We ran VASP (PBEsol) on GaP with 30% GaAs, doped with 10^19.6 cm⁻³ Be, grown at 720 °C with anion share 0.75 and 10^−1 bar of hydrogen, annealed at 550 °C and found that its log10 of the holes per cm³ is 19.60, its acceptor level is 0.0335 eV, its log10 of the compensating charge per cm³ is 14.91 and its supersaturation is -0.154 eV.

We ran VASP (PBEsol with hybrid band edges) on Be-doped GaAs (10^19 cm⁻³) grown at 875 °C with an anion share of 0.8 and found that its log10 of the holes per cm³ is 18.99, its acceptor level is 0.0202 eV, its log10 of the solubility per cm³ is 20.19 and its supersaturation is -0.558 eV.

When ZnSe in P-3m1 is calculated with DD-RSH-CAM with spin-orbit coupling, the calculated band gap is 3.15 eV. As measured, ZnSe (F-43m) has a band gap of 2.8 eV (0 K).

We ran our DFT code (r2SCAN) on InP grown in a hydrogen ambient (10^−4 bar, 600 °C, anion share 0) with Mg at a doping level of 10^18 cm⁻³ and given a post-growth anneal at 600 °C and found that its log10 of the holes per cm³ is 17.82, its acceptor level is 0.0331 eV, its log10 of the compensating charge per cm³ is 16.97 and its supersaturation is -0.0787 eV.